Calculated properties

formula  system  theory  remark  d(C–N) [Å]  lower end of the C–C bond-length range [Å]  C-C bond length (max) [Å]  height h above the top non-H atom of the adsorbate-free slab [Å]
amorphous SiO2 surface at a coverage of 4.1 F atoms per nm²  C atom (bonded to N and 3 C; one of 2 alike) of intact adsorbed Mo(NtBu)2(NMe2)2, 0.69 nm⁻² coverage  r2SCAN+rVV10  one small patch, and a learned potential made the glass; the surface is metastable, as it has a lower form  1.44  1.53  1.54  1.7